compound & system & theory & remark & ε(+2/+1) − E$_{VBM}$, a-In$_{3}$GaZn$_{2}$O$_{8}$ [eV] \\
\hline
Cu_i point defect near the interface of a-HfO$_{2}$ on a-In$_{3}$GaZn$_{2}$O$_{8}$ & a-In$_{3}$GaZn$_{2}$O$_{8}$, distance to interface 2 = 0.5 Å, q = +3: bonds to 4 O + 1 Zn, q = +1: bonds to 2 O + 1 Zn & DFT-r2SCAN & one site in one model; one charge is only metastable; the glass itself may hold the carrier; includes a wider rearrangement of the stack & 1.40 \\